[r2SCAN] cubic AuNi7 in Fm-3m: density = 11 g/cm³
[r2SCAN+rVV10] RbBiBr4 in C2/c: density = 4.32 g/cm³